r²SCAN predicts that luzonite-type Ga3InP4 (remark: signs depend on the cell's orientation) has an EO coefficient r41 of -1.59 pm/V.